{"compound": "Si2N2O", "space_group": "Cmc21", "system": "Mn on Si's site, net spin 4 μB at charge -1 and 5 μB at charge -2", "method": "r²SCAN", "remark": "this method missed its lab check", "transition level ε(-1/-2) measured from the VBM [eV]": 3.45, "transition level ε(-1/-2) measured down from the CBM [eV]": 2.18}
{"compound": "Pt adatom on a freestanding GaS monolayer", "method": "rev-vdW-DF2", "remark": "such values missed their lab check", "transition level ε(+1/0) measured from the VBM [eV]": -0.18, "transition level ε(+1/0) measured down from the CBM [eV]": 2.61, "(+1/0) transition level referenced to vacuum [eV]": -6.62, "transition level ε(0/-1) measured from the VBM [eV]": 2.18, "transition level ε(0/-1) measured down from the CBM [eV]": 0.25, "(0/-1) transition level referenced to vacuum [eV]": -4.27}